YInO3 [P63cm] by a search for surface states (r²SCAN) => calculated energy depth to which empty surface states extend into the bandgap 0.02 eV, calculated intrusion of filled surface bands into the bulk gap 0.13 eV, calculated portion of the bandgap spanned by surface states 0.15 eV
zircon-type calcium chromate by a search for surface states (r²SCAN) => calculated energy depth to which empty surface states extend into the bandgap 0.01 eV, calculated intrusion of filled surface bands into the bulk gap 0.20 eV, calculated portion of the bandgap spanned by surface states 0.21 eV
Cu$_{2}$ZnSiTe$_{2}$Se$_{2}$ [C2] by a search for surface states (r²SCAN) => calculated energy depth to which empty surface states extend into the bandgap 0.00 eV, calculated intrusion of filled surface bands into the bulk gap 0.00 eV, calculated portion of the bandgap spanned by surface states 0.00 eV
RuPS [P2$_{1}$/c] by a search for surface states (r²SCAN) => calculated energy depth to which empty surface states extend into the bandgap 0.61 eV, calculated intrusion of filled surface bands into the bulk gap 0.00 eV, calculated portion of the bandgap spanned by surface states 0.61 eV